Q: What does DFT-r2SCAN give for monoclinic Ba2O(SeO4) in C2/m?
A: The formation enthalpy is -2.09 eV atom⁻¹.

Task: estimate the DFT-r2SCAN result for monoclinic EuSnI4 in P2/m.
Answer: formation enthalpy -1.20 eV atom⁻¹

Task: estimate the DFT-r2SCAN result for LiSi3P3 in Pbam.
Answer: formation enthalpy -0.30 eV atom⁻¹

Task: estimate the r2SCAN+U result for ZnCoF6 in R-3.
Answer: formation enthalpy -2.07 eV atom⁻¹